## CuMnS$_{2}$ (space group No. 166), on the lattice of CuMnSe2
LAK results
near-Fermi-level density of states (DOS, window half-width ≈ 0.2 eV): 0.365 states/eV per atom
Fermi-surface average of v$_{F}$: 4.933 10⁵ m/s
spin polarization near E$_{F}$: 99.99 %
largest local magnetic moment (spin contribution): 4.292 μ_B

## PbNdV$_{2}$O$_{5}$ (space group No. 123)
r2SCAN+rVV10 results
remark: doubtful: it includes the strain energy of another functional's geometry
E$_{f}$: -2.5 eV per atom

## ordered GaP$_{0.2}$Sb$_{0.8}$ (space group No. 123), at 3 GPa
r2SCAN results
remark: doubtful
unit-cell parameter c: 16.41 Å

## molybdenum(IV) selenide (MoSe$_{2}$), freestanding sheet
AM05 results
CBM depth below vacuum: 3.9 eV